With r2SCAN+rVV10, we obtain for the reaction SiH3CH3(g) → SiH2CH3* + H* (dissociative adsorption) at two bonded surface atoms (bare Si and bare Si) on otherwise H-passivated Si(110) surface (1.25 nm² surface cell) (remark: not checked against measurements) an adsorption energy prior to reaction, negative for binding of -0.51 eV and a reaction energy from separated reactants to product of -2.40 eV. Calculations on the reaction O-H* + Si(nPr)(OMe)3 → O-Si(nPr)(OMe)2* + MeOH (first ligand exchange) on amorphous SiO₂ with 4.1×10¹⁴ OH/cm² (1.45 nm² surface cell) with r2SCAN+rVV10 (remark: not checked against measurements; one patch of a glass that a learned potential made) yield an adsorption energy prior to reaction, negative for binding of -1.42 eV, an E(separated products) − E(separated reactants) of -0.93 eV, a pre-desorption reaction energy, from separated reactants to adsorbed products of -1.42 eV and a ΔE_des of the gaseous product of 0.49 eV. With RPBE//r2SCAN+rVV10, we obtain for the reaction Si2H6(g) → SiH3* + SiH3* (dissociative adsorption; SiH3 goes to the Ge atom and SiH3 to the Si atom) at neighbouring atoms of two dimers in one row (bare Si and bare Ge) on 2×1-reconstructed Si(001), otherwise H-terminated (2.36 nm² surface cell) (remark: not checked against measurements) an adsorption energy prior to reaction, negative for binding of 0.09 eV and a reaction energy from separated reactants to product of -1.85 eV.